crystal  symmetry  system  method  remark  defect formation energy [eV]
Al4C6Hf2Zr  R-3m  Zr_Hf×, vs. pure elements, 52 atoms/cell  SG4  doubtful: it includes the strain energy of another functional's geometry  0.2